First-principles data

Calculations on Ru2Ag in P-6m2 with LDA yield a DOS within ~0.2 eV of EF of 0.908 states/eV per atom, a maximum spin magnetic moment on a single atom of 0.000 Bohr magnetons and a spin polarization ratio near the Fermi energy of -2.83 %.
With r2SCAN, we obtain for NiRu in P4/mmm a DOS within ~0.2 eV of EF of 1.190 states/eV per atom and an average Fermi velocity of 4.207 10⁵ m/s.
Calculations on WSi in P4/nmm with PBEsol+SOC yield a DOS within ~0.2 eV of EF of 0.238 states/eV per atom and an average Fermi velocity of 4.542 10⁵ m/s.
With LDA, we obtain for CaCuPtSi₂ in I4̄m2 ((001) plane strained biaxially by +2.4%) a DOS within ~0.2 eV of EF of 0.437 states/eV per atom.
Calculations on Mg₃Pt₂ZnSi₂ in P3m1 with r2SCAN yield a DOS within ~0.2 eV of EF of 0.258 states/eV per atom.
Calculations on Pd₂AuIn in P4/mmm with revTPSS yield a DOS within ~0.2 eV of EF of 0.177 states/eV per atom and an average Fermi velocity of 6.321 10⁵ m/s.
With HSE06, we obtain for Sc₂TeS in P6₃/mmc (biaxially strained by -3.6% in the (0001) plane, cell otherwise fixed) a DOS within ~0.2 eV of EF of 0.193 states/eV per atom, an E_strained − E_unstrained of 35.73 meV/atom and a half-trace of the in-plane stress tensor (compression negative) of -8.289 GPa.
With vdW-DF2, we obtain for V2Pd in Fmmm a DOS within ~0.2 eV of EF of 1.002 states/eV per atom, an average Fermi velocity of 3.194 10⁵ m/s, a direction-averaged ωp of 5.148 eV and an orientationally averaged ρλ figure of merit of 7.488 10⁻¹⁶ Ω m².
With r2SCAN+SOC, we obtain for Sc₂AgC in R3̄m a DOS within ~0.2 eV of EF of 0.845 states/eV per atom and an average Fermi velocity of 2.975 10⁵ m/s.
Calculations on La₂Ir₃Ge in R3̄m with PBEsol yield a DOS within ~0.2 eV of EF of 0.611 states/eV per atom, an isotropic shear modulus μ (Hill approximation) of 36.71 GPa, a Hill-averaged Young's modulus of 102.5 GPa, a stiffness matrix element C11 of 271.8 GPa, a stiffness matrix element C12 of 97.11 GPa and a stiffness matrix element C13 of 116.9 GPa.
With HSE06, we obtain for BaAg₂Sn₂ in I4/mmm ((100) plane strained biaxially by -1.5%) a DOS within ~0.2 eV of EF of 0.334 states/eV per atom, an E_strained − E_unstrained of 4.092 meV/atom and a half-trace of the in-plane stress tensor (compression negative) of -1.668 GPa.
Calculations on V3S4Se2 in P3m1 with rVV10 yield a DOS within ~0.2 eV of EF of 0.532 states/eV per atom, a spin polarization ratio near the Fermi energy of 6.30 %, an isotropic shear modulus μ (Hill approximation) of 26.99 GPa, a Hill-averaged Young's modulus of 66.34 GPa, a stiffness matrix element C11 of 120.0 GPa and a stiffness matrix element C12 of 13.19 GPa.
Calculations on HfNbZnIn in P4mm with PBEsol yield a DOS within ~0.2 eV of EF of 0.599 states/eV per atom, an average Fermi velocity of 3.855 10⁵ m/s, an isotropic shear modulus μ (Hill approximation) of 59.66 GPa, a Hill-averaged Young's modulus of 155.3 GPa, a stiffness matrix element C11 of 210.2 GPa and a stiffness matrix element C12 of 96.51 GPa.
Calculations on Fe2CoGe in P4/mmm (+0.5% biaxial strain in the (100) plane) with PBEsol yield a DOS within ~0.2 eV of EF of 0.866 states/eV per atom, an average Fermi velocity of 1.886 10⁵ m/s, a spin polarization ratio near the Fermi energy of -58.88 %, a maximum spin magnetic moment on a single atom of 2.276 Bohr magnetons, an E_strained − E_unstrained of 0.128 meV/atom and a half-trace of the in-plane stress tensor (compression negative) of 0.447 GPa.
With PBEsol, we obtain for Ca2PtNi3 in R-3m a DOS within ~0.2 eV of EF of 0.869 states/eV per atom, an isotropic shear modulus μ (Hill approximation) of 53.83 GPa, a Hill-averaged Young's modulus of 140.2 GPa, a stiffness matrix element C11 of 185.0 GPa, a stiffness matrix element C12 of 77.77 GPa and a stiffness matrix element C13 of 82.68 GPa.
Calculations on La₂CCl in R3̄m with AM05 yield a DOS within ~0.2 eV of EF of 0.396 states/eV per atom and an average Fermi velocity of 4.833 10⁵ m/s.
Calculations on CuNiH₃ in Pm3̄m (at the lattice parameters of LiNiH₃) with r2SCAN+rVV10 yield a DOS within ~0.2 eV of EF of 0.148 states/eV per atom and a maximum spin magnetic moment on a single atom of 0.000 Bohr magnetons.
With r2SCAN, we obtain for Fe₄Ag₅ in I4/mmm (at the lattice parameters of Fe₄Pt₅) a DOS within ~0.2 eV of EF of 0.400 states/eV per atom, a spin polarization ratio near the Fermi energy of -37.94 % and a maximum spin magnetic moment on a single atom of 2.884 Bohr magnetons.
Calculations on LaZrC in Pmmn with HSE06 yield a DOS within ~0.2 eV of EF of 0.740 states/eV per atom.
With optB88-vdW, we obtain for HfNb₂TaC₄ in Pmm2 a DOS within ~0.2 eV of EF of 0.327 states/eV per atom.
With r2SCAN-L, we obtain for iridium monoboride in Cmcm a DOS within ~0.2 eV of EF of 0.195 states/eV per atom and an average Fermi velocity of 5.748 10⁵ m/s.
With HSE06, we obtain for SrPtBi2 in Cmmm a DOS within ~0.2 eV of EF of 0.159 states/eV per atom, an isotropic shear modulus μ (Hill approximation) of 18.15 GPa, a Hill-averaged Young's modulus of 48.71 GPa, a ν_VRH of 0.342, a longitudinal sound velocity vl (polycrystalline) of 2.774 km/s and a polycrystalline transverse sound velocity of 1.359 km/s.
Calculations on molybdenum mononitride in P6̄2m with SOGGA yield a DOS within ~0.2 eV of EF of 0.800 states/eV per atom.
Calculations on BaZnGa in P6₃/mmc (at the lattice parameters of SrZnGa) with r2SCAN yield a DOS within ~0.2 eV of EF of 1.053 states/eV per atom, a direction-averaged ωp of 3.244 eV, an ab-plane unscreened plasma frequency of 3.112 eV, a ħω_p,c of 3.492 eV, an orientationally averaged ρλ figure of merit of 15.51 10⁻¹⁶ Ω m² and a ρ0λ within the basal plane of 18.80 10⁻¹⁶ Ω m².
With r2SCAN+SOC, we obtain for La₄Sc in R3̄m (at p = 0.5 GPa) a DOS within ~0.2 eV of EF of 1.487 states/eV per atom.
Calculations on Zr2PdSb3 in P-4m2 (-1.5% biaxial strain in the (001) plane) with MS-B86bl yield a DOS within ~0.2 eV of EF of 0.506 states/eV per atom, an E_strained − E_unstrained of 5.066 meV/atom and a half-trace of the in-plane stress tensor (compression negative) of -2.593 GPa.
With LDA, we obtain for BaCrF₆ in R3̄m (at p = 8 GPa) a DOS within ~0.2 eV of EF of 0.845 states/eV per atom, a spin polarization ratio near the Fermi energy of 100 % and a maximum spin magnetic moment on a single atom of 1.759 Bohr magnetons.
Calculations on TiGeAs in P4/nmm with MS0 yield a DOS within ~0.2 eV of EF of 0.372 states/eV per atom.
Calculations on Heusler HfPd2Sn in Fm-3m with BEEF-vdW yield a DOS within ~0.2 eV of EF of 0.409 states/eV per atom, an average Fermi velocity of 5.180 10⁵ m/s, a stiffness matrix element C11 of 139.2 GPa, a stiffness matrix element C12 of 141.8 GPa and a stiffness matrix element C44 of 65.07 GPa.
Calculations on nickel disilicide in I4/mcm with WC yield a DOS within ~0.2 eV of EF of 0.309 states/eV per atom.
With LDA, we obtain for TaRh2Al in P4/mmm a DOS within ~0.2 eV of EF of 0.489 states/eV per atom, an average Fermi velocity of 6.113 10⁵ m/s, an isotropic shear modulus μ (Hill approximation) of 119.8 GPa, a Hill-averaged Young's modulus of 309.4 GPa, a stiffness matrix element C11 of 428.7 GPa and a stiffness matrix element C12 of 134.1 GPa.
With r2SCAN, we obtain for NbNi₂Mg in P4/mmm (at the lattice parameters of NbNi₂In) a DOS within ~0.2 eV of EF of 0.562 states/eV per atom, an average Fermi velocity of 3.892 10⁵ m/s, a direction-averaged ωp of 4.205 eV, an ab-plane unscreened plasma frequency of 4.221 eV, a ħω_p,c of 4.173 eV and an orientationally averaged ρλ figure of merit of 13.62 10⁻¹⁶ Ω m².